{"formula": "Al2CO", "sg": "I-42d", "xc": "r2SCAN meta-GGA", "mean electron mass [m_e]": 0.38}
{"formula": "B3 beryllium monosulfide", "case": "+2% biaxial strain in the (110) plane", "xc": "PET-MAD-S 1.6 (machine-learned potential)", "volume [Å³/atom]": 14.9}
{"formula": "AuPS2", "sg": "Cm", "case": "+1.6% uniaxial strain along [001]", "xc": "r2SCAN+D4", "calculated smallest direct gap [eV]": 0.907}
{"formula": "cubic Hf3N4", "sg": "I-43d", "case": "+1.5% uniaxial strain along [110]", "xc": "r2SCAN meta-GGA", "lowest optical phonon at the zone centre (negative if imaginary) [cm⁻¹]": 88.13}